Q: What does r2SCAN give for an O atom (bonded to 1 In and 3 Zn; 3.99 Å from the defect) at interstitial H (charge +1; as a hydroxyl; nearest metals Zn at 2.3 Å, Ga at 2.4 Å, Zn at 2.4 Å, In at 2.6 Å and Zn at 2.7 Å) in a-InGaZnO₄ obtained at a quenching rate of 3 K ps⁻¹ (remark: not checked against measurements; a learned potential made the glass; without the cell's charged background, about 0.2 eV higher per unit of positive charge; with the core hole its sign may differ)?
A: The initial-state O 1s core-level binding energy shift relative to the O average in the defect-free film is -0.11 eV and the O 1s BE shift (initial state only, same atom, defective minus pristine) is 0.18 eV.

Q: What does r2SCAN ΔSCF on r2SCAN+rVV10 geometries give for a Si atom (bonded to O and 3 C) of intact adsorbed SiMe3(OEt) on dried a-SiO₂ slab with a free OH coverage of 1.4 nm⁻² and strained Si exposed at the surface (coverage 0.69 per nm²) (remark: its lab check passed, but had no case like this; one small patch, and a learned potential made the glass; the surface is metastable, as it has a lower form)?
A: The Si 2p3/2 binding energy (referenced to the vacuum level of the adsorbate-free surface, calibrated to one measured line) is 107.54 eV, the Si 2p3/2 relative binding energy (substrate line set to zero) is -1.28 eV, the initial-state part of BE(Si 2p3/2) − BE(substrate Si 2p3/2) is -1.02 eV and the relaxation contribution to the Si 2p3/2 chemical shift with respect to the substrate peak is -0.26 eV.